Task: estimate the r²SCAN+rVV10 result for Be2 Ge1 P4 Si1 (I-4).
Answer: heat of formation -0.4 eV atom⁻¹

Q: What does r2SCAN give for CuIn2PSe2 (I-4m2)?
A: The heat of formation is -0.5 eV atom⁻¹.